DFT results

Task: estimate the PBEsol result for CuIr2 (P2/m, no. 10) (on the lattice of Co2Cu).
Answer: average DOS within approximately ±0.2 eV of the Fermi level 0.846 states/eV per atom